Simulation summary

When the (11-20) surface plane of hexagonal vanadium digermanide [#180] (8.7 Å thin film) is calculated with r²SCAN (remark: doubtful), the average DOS within approximately ±0.2 eV of the Fermi level is 0.408 states/eV per atom.
When a substitutional Al impurity at the Mg site (Al_Mg) in monoclinic MgBrAt [#12] (1 of 12 replaced) is calculated with rVV10, the net magnetic moment of the simulation cell (spin only) is 1 μB and the highest spin moment of any atom is 0.378 μB.
We ran r²SCAN on Ag substituting for Ir in La2MnIr3 [R-3m] (1 in 12) and found that its average DOS within approximately ±0.4 eV of the Fermi level is 0.649 states/eV per atom, its spin polarization P close to the Fermi level is -6.61 %, its net magnetic moment of the simulation cell (spin only) is 14.05 μB and its highest spin moment of any atom is 3.730 μB.
When neutral antisite In on the Ti sublattice (In_Ti) (6-fold site) in hexagonal Ti3InN2 [#194] (supercell of 48 atoms) is calculated with PBEsol, the average DOS within approximately ±0.4 eV of the Fermi level is 0.531 states/eV per atom.
We ran PBEsol on a neutral vacancy on the Mn sublattice (V_Mn) in rhombohedral Mn3Sn2S2 [#166] (supercell of 28 atoms) and found that its largest displacement of a host atom is 0.220 angstrom.
We ran GW (G0W0 from HSE06) on monoclinic GaAlSe3 [#9] and found that its calculated VBM–CBM gap is 3.10 eV.
When rhombohedral ordered PtTe0.875Se0.125 [#160] is calculated with r2SCAN+D3(BJ), the atomic volume is 22.4 Å^3/atom.
We ran PBEsol on monoclinic Ni4Au3In2 [#12] and found that its heat of formation is -0.07 eV/atom.